Calculations on RbNaSi4O9 (R3) with r2SCAN meta-GGA yield a total magnetic moment per atom of 0.0 μ_B/atom.
Calculations on Hf2Sb(001) (P4/nmm, no. 129) with DFT (PBEsol) yield a surface energy γ of 1.5 J/m^2.
Calculations on GaNbGe (P3_212, no. 153) with r2SCAN+rVV10 yield a density of 8.04 g cm⁻³, an E_coh of 4.94 eV/atom and a density of states at the Fermi level of 0.402 per eV per atom.
Calculations on AlGa3Sm4Sr4O16(110) (Cm, no. 8) with r2SCAN+rVV10 (remark: about 0.8 eV less on a face of like energy; 4f levels left out) yield a χ (semilocal DFT) of 1.97 eV and an ionization potential (semilocal DFT) of 6.43 eV.